Within HSE06 (relaxed in HSE06), a single F-for-O substitution in a low-density model of amorphous InGaZnO4 at 5.53 g/cm³ (at an O site originally bonded to Zn at 1.96 Å, In at 2.05 Å, In at 2.07 Å) (remark: a learned potential made the glass; not checked against measurements; one site in one model) is found to have an energy of reaction of ½F2 with the oxygen vacancy of charge 0 to give a filled site of charge +1 (Fermi level at the bottom of the conduction band, negative if energetically favourable) of -4.16 eV and an energy of reaction of ½F2 with the oxygen vacancy of charge +2 to give a filled site of charge +1 (Fermi level at the bottom of the conduction band, negative if energetically favourable) of -5.18 eV.